Simulation summary

single adatom of Co on the Ru(0001) substrate capped with one pseudomorphic Cu layer by DFT-PBEsol (remark: not checked against measurements; the adatom is metastable, as it's lower once it enters or rearranges the surface; functionals disagree on its spin; the added element's arrangement is assumed) -> hopping diffusion barrier in the easiest direction 0.282 eV, barrier for exchange with a surface atom 0.109 eV
individual Ni atom on the (110) surface of Al by r2SCAN+rVV10 (remark: this method missed its lab check on barriers; the adatom is metastable, as it's lower once it enters or rearranges the surface) -> hopping diffusion barrier in the easiest direction 0.695 eV, hopping diffusion barrier in the second easiest direction 1.568 eV, barrier for exchange with a surface atom 0.532 eV
isolated Ge adatom on the bare AlN(101̄0) surface by DFT-PBEsol (remark: the same calculation in r2SCAN+rVV10 missed its lab check on barriers; assumes that the spin changes freely along the path) -> hopping diffusion barrier in the easiest direction 0.308 eV, hopping diffusion barrier in the second easiest direction 1.759 eV
a single W adatom on Ta(110) with W in a quarter of its top layer by DFT-PBEsol (remark: not checked against measurements; the added element's arrangement is assumed) -> hopping diffusion barrier in the easiest direction 1.423 eV
isolated Zr adatom on the bare RuAl(110) surface by RPBE (remark: the same calculation in r2SCAN+rVV10 missed its lab check on barriers) -> hopping diffusion barrier in the easiest direction 1.097 eV, hopping diffusion barrier in the second easiest direction 1.125 eV
a single Cu adatom on monolayer h-BN under 3% of biaxial tension by r2SCAN+rVV10 (remark: this method missed its lab check on barriers) -> hopping diffusion barrier in the easiest direction 0.151 eV
a single Sb adatom on Pt(100) by RPBE (remark: the same calculation in r2SCAN+rVV10 missed its lab check on barriers) -> hopping diffusion barrier in the easiest direction 1.091 eV
single adatom of C on a one-layer-thick MoTe₂ sheet by rev-vdW-DF2 (remark: the same calculation in r2SCAN+rVV10 missed its lab check on barriers; the adatom is metastable, as it's lower once it enters or rearranges the surface; it may sink or react before it hops; assumes that the spin changes freely along the path) -> hopping diffusion barrier in the easiest direction 1.819 eV